Calculated properties

| compound | space group | method | theoretical electronic band gap [eV] | experiment |
|---|---|---|---|---|
| Nb4AlC3 MAX phase | - | rev-vdW-DF2 | 0.00 | band gap 0 eV (Ti4AlN3 type, metallic, no gap) |
| WTa2 | P-1 | r2SCAN meta-GGA | 0.00 | - |